Calculated properties

Q: What does HSE06-D3(BJ)//r²SCAN+rVV10 give for the reaction O-AlMe(OiPr)* + N2O → O-Al(OMe)(OiPr)* + N2 (oxidant's insertion; following O-H* + AlMe2(OiPr) → O-AlMe(OiPr)* + CH4; the grafted Al is bonded to one O and one OH of the surface) on α-Al2O3(0001) hydroxylated to 15.3 bridging OH/nm² (1.37 nm² cell)?
A: The vacuum-referenced LUMO level of the slab after the step and desorption of any gaseous product is -0.97 eV.

Task: estimate the HSE06 ΔSCF on r²SCAN geometries result for an In atom (with a share of the trapped electrons; neighbours O at 2.18, 2.22, 2.24 and 2.26 Å; nearest metal In at 2.94 Å; 1.61 Å from the defect) at an O vacancy (charge 0; the missing O was bonded to 3 In; nearest metals In at 1.6 Å, In at 1.8 Å, In at 2.3 Å, Ga at 3.6 Å and In at 3.8 Å) in a-InGaO (In:Ga = 3:1) (remark: not checked against measurements; a learned potential made the glass).
Answer: EB(In 3d) − ⟨EB(In 3d, defect-free film)⟩ -0.26 eV

Q: What does HISS give for a dangling bond on Si bonded to two C and one O, near the interface between SiO2 and the underlying 3C-SiC(001) (0.8 Å into the 3C-SiC from interface 1, total charge +1, reaction: Si-H + H in a bond of the channel → bare Si + H2) (remark: one path at one site in one model; the bonds that change differ from those named; an end point may not be fully relaxed; the same calculation in HSE06 missed its lab check)?
A: The energy of the initial state relative to the neutral dangling bond alone, H2 in the gas and a hole at the valence edge of 3C-SiC is -2.35 eV and the energy of the final state relative to the neutral dangling bond alone, H2 in the gas and a hole at the valence edge of 3C-SiC is -1.94 eV.

Task: estimate the r²SCAN result for Cd(Si) in orthorhombic Ni2Si [#62] (rich limits set by the pure elements or spontaneous vacancies, ignoring other compounds) (remark: not checked against measurements).
Answer: defect formation energy of dissolved Cd, Ni-rich chemical potentials, bulk Cd reference 0.67 eV and defect formation energy of dissolved Cd, Si-rich chemical potentials, bulk Cd reference 2.25 eV

Q: What does rev-vdW-DF2 give for the reaction Ir(acac)* + O* → Ir* + CH3C(O)2CHC(CH3)O* on Ir(100) (acac: acetylacetonate) (remark: this method puts whole depositions too far uphill)?
A: The reaction energy at infinite separation of the adsorbed species is 0.42 eV.

Q: What does HSE give for the P(N)-Be(i) associate in wurtzite GaN (charge +1, spin 1/2, about Cs symmetry) (remark: this charge is never the stable one)?
A: The total net spin on beryllium atoms is 0.35 electrons, the total net spin on gallium atoms is 0.26 electrons, the total net spin on nitrogen atoms is 0.35 electrons and the total net spin on phosphorus atoms is 0.04 electrons.

Q: What does PBEsol on r²SCAN geometries give for Rh(Ru) in tetragonal Ru2Al3 [#139] (remark: not checked against measurements)?
A: The solution energy of Rh relative to bulk Rh and bulk Ru is -0.83 eV.

Task: estimate the RPBE//rev-vdW-DF2 result for the reaction RhCp(CO)2* → Rh(CO)2* + (Cp)* on Rh(211) precovered with 7.9 NH per nm² (1.78 nm² cell).
Answer: energy of the activated complex relative to the reactant in the gas phase 0.36 eV

Task: estimate the result of a mean-field microkinetic model on optB88-vdW//rev-vdW-DF2 (worse than guessing on published processes) for thermal ALD of Pt on Pt(111) using Pt(CH3)2(CO)2 and CH3CH(CH3)OH (doses: 10 Pa for 2 s then 100 Pa for 10 s, with 5 s purges) (remark: this model missed its lab check; the model has no sink for the precursor's carbon, so any that stays limits growth; no growth of Pt, with solid C favoured; that may be false, as this functional puts deposition too far uphill).
Answer: net areal density of Pt atoms added per cycle at 100 °C 0.083 atoms/nm²

Task: estimate the harmonic transition-state theory on optB88-vdW//rev-vdW-DF2 result for the reaction Ni(iPr-amd)2* → Ni(iPr-amd)* + iPr-amd* on Ni/Si-terminated NiSi(010) (axes b < a < c) (iPr-amd: N,N'-diisopropylacetamidinate) (remark: the same calculation in rev-vdW-DF2 missed its lab check on barriers; the surface itself rearranges).
Answer: log10(k1/s⁻¹), forward step, T = 200 °C 8.8, log10(k1/s⁻¹), forward step, T = 300 °C 9.3 and log10(k1/s⁻¹), forward step, T = 400 °C 9.7

Q: What does r²SCAN+rVV10 give for the band of the As-S stretch of S bonded to As and two Ga (one mode per cell) on GaAs(100)-(2×2), ending in As-S pairs (1.3 nm² cell)?
A: The average length of the stretching bonds is 2.358 Å and the Cartesian harmonic force constant k coupling the two atoms along their bond is 5.8 eV/Å².

Task: estimate the r²SCAN+rVV10 result for the etch step (*O)(*Si)(*SiF)SiF + F2(g) → (*O)(*Si)SiF2 + *SiF2 (F2 breaking the Si-Si dimer bond; O inserted in one of its back bonds) on (100) silicon with a 2×1 dimer reconstruction and every dimer atom singly F-terminated (1.18 nm² cell).
Answer: post-reaction outward dipole of the simulation cell minus that of the pre-reaction surface (any gas-phase product excluded) 0.00 e Å

Task: estimate the DD-PBE0 on HSE06 geometries result for the Sn(Hf)-N(i) associate in monoclinic HfO2 [#14] (charge 0, spin 1/2, about C1 symmetry, nucleus: Sn with 5 O at 2.02 to 2.14 Å and 1 N at 2.09 Å, part of the defect, 2.09 Å from the atom with the most spin).
Answer: integrated spin magnetization in the atom's Voronoi volume -0.003 electrons

Q: What does harmonic transition-state theory on optB88-vdW//rev-vdW-DF2 give for the reaction Al(CH3)2Cl2* + TiCl3* → Ti(CH3)Cl3* + Al(CH3)Cl2* on the Al-terminated Al3Ti(110) surface (remark: the same calculation in rev-vdW-DF2 missed its lab check on barriers; the barrier may be too low, as DFT didn't follow the whole path; only an estimate, as no saddle converged)?
A: The log10 k_fwd (s⁻¹ per site, unit coverages) at 200 °C is 4.3, the log10 k_fwd (s⁻¹ per site, unit coverages) at 300 °C is 5.5, the log10 k_fwd (s⁻¹ per site, unit coverages) at 400 °C is 6.4 and the lg(k_rev/s⁻¹) at 300 °C, site-normalised, unit coverages is 2.2.

Task: estimate the LAK on r²SCAN geometries result for an O atom (bonded to 1 In and 2 Ga; to 2 In and 1 Ga without the defect; 3.57 Å from the defect) at an O vacancy (charge +2; the missing O was bonded to 1 In and 2 Ga; nearest metals In at 1.9 Å, Ga at 2.5 Å, Ga at 2.6 Å, Ga at 3.0 Å and Ga at 3.3 Å) in amorphous In-Ga-Zn oxide (In:Ga:Zn = 2:3:1) (remark: such values missed their lab check; a learned potential made the glass).
Answer: ¹⁷O quadrupole coupling constant (C_Q) 5.58 MHz

Q: What does PBEsol on HSE06 geometries give for Au on Ge's site in rutile GeO2 [P42/mnm] (charge -1, spin 1, about D2h symmetry, nucleus: O with 2 Ge at 1.81 Å and 1 Au at 2.07 Å, 2.07 Å from the atom with the most spin, mean of 2 alike)?
A: The isotropic hyperfine parameter a for ¹⁷O is -77.0 MHz, the anisotropic part b of the ¹⁷O hyperfine interaction (A∥ = a_iso + 2b) is -8.69 MHz, the ¹⁷O CQ is 8.41 MHz and the integrated spin magnetization in the atom's Voronoi volume is 0.114 electrons.